r²SCAN run on amorphous InGaZnO4 of low density (5.24 g/cm³), hydroxyl's O at interstitial H (charge +1) (remark: such values missed their lab check; a learned potential made the glass; some sites aren't minima in HSE06; some sites include a lasting rearrangement of the glass) finished: mean absolute nuclear quadrupole coupling constant C_Q of oxygen-17 across 31 sites = 6.30 MHz, lowest absolute value of C_Q(¹⁷O) across 31 sites = 5.01 MHz, ¹⁷O C_Q magnitude (max of 31 sites) = 7.56 MHz, spread (1 s.d.) in the absolute value of the nuclear quadrupole coupling constant C_Q of ¹⁷O among 31 sites = 0.70 MHz, site-averaged magnitude of C_Q for ¹⁷O coordinated to 1 Ga and 1 Zn (5 sites) = 6.88 MHz, size of the quadrupole coupling C_Q of ¹⁷O (mean over the 4 sites where it's bonded to 2 In) = 6.61 MHz